Calculated properties

formula & symmetry & functional & calculated band-gap energy [eV] \\
\hline
B2O6Te & P21/c, #14 & HSE06 & 5.45 \\
B3O6Ti & C2/m, #12 & r²SCAN & 0.89 \\